r²SCAN run on AgAsO4 in C2/c finished: electron effective mass = 4.30 m_e